Simulation summary

Compound	Space group	Case	Functional	Remark	Result
Pd4Ag	Immm	(110) surface, 9.0 Å film	HISS	doubtful: it includes the strain energy of another functional's geometry	E_surf 1.2 J/m^2
(100) Sc2In3 surface	P4/m	17.7 Å film	r²SCAN+D3(BJ)	-	E_surf 1.3 J/m^2
(110) FePt4Zn surface	P4/mmm	3.9 Å film	PBEsol	-	mean density of states in a window of roughly ±0.2 eV centred on EF 0.962 states/eV per atom; spin polarization ratio near the Fermi energy -25.26 %; highest spin magnetic moment among all atomic sites 3.134 μ_B
Hf3TiS7Se	Cm	neutral sulfur vacancy (site 3 of 7), 36-atom cell, from the pure elements	rVV10	-	ΔEf 3.2 eV
Hg2Zn3SeTe4	R3m	-	PET-MAD-S 1.6 (machine-learned potential)	-	lowest zone-center optical phonon frequency (negative if imaginary) 18.37 cm-1
Hf2Zn	I4/mmm	tantalum-for-hafnium substitution, 1 in 18	N12	-	energy of substitution 0.7 eV
W	Im-3m	Ce substituting for W, 1 in 32	r2SCAN	-	energy of substitution 2.9 eV
(11-20) hcp Au surface	-	7.1 Å film	r2SCAN	-	avg. NN distance rNN 2.762 Å; slab thickness d between the centres of the outermost atoms 5.551 Å; shortest nearest-neighbor distance 2.758 Å
Y2Ni6AlTl3	C2/m	-	r2SCAN	-	theoretical density 9.497 g/cm³; avg. NN distance rNN 2.541 Å; a 10.19 Å; cell length b 8.362 Å; lattice parameter c 5.635 Å; conventional unit cell angle β 121.6 deg
Hf2MnIn	P4/mmm	-	v2-sregTM	-	mean density of states in a window of roughly ±0.2 eV centred on EF 0.343 states/eV per atom; mean carrier speed at the Fermi energy 3.175 10⁵ m/s
Mo4Cr	I4/m	-	HISS	-	computed bandgap 0.0 eV
CaHf4S8	R-3m	tungsten-for-hafnium substitution (site 1 of 2), 1 in 8	LDA	-	mean density of states in a window of roughly ±0.4 eV centred on EF 0.313 states/eV per atom
(110) Sc5Ag4Zn surface	P4/mmm	7.2 Å film	r2SCAN	-	mean density of states in a window of roughly ±0.2 eV centred on EF 1.036 states/eV per atom
Sr2MgAu	P4/mmm	(110) surface, 8.1 Å film	r2SCAN	doubtful	mean density of states in a window of roughly ±0.2 eV centred on EF 0.875 states/eV per atom
In4As3Sb	P-4m2	Te substituting for As (site 2 of 2), 1 in 12	r2SCAN	-	a 4.470 Å; lattice parameter c 12.37 Å; average bond length at the dopant site (4 nearest neighbors) 2.913 Å; change in cell volume per atom 2.200 %
La5Nb2O12	C2/m	-	r2SCAN	-	mean density of states in a window of roughly ±0.4 eV centred on EF 0.108 states/eV per atom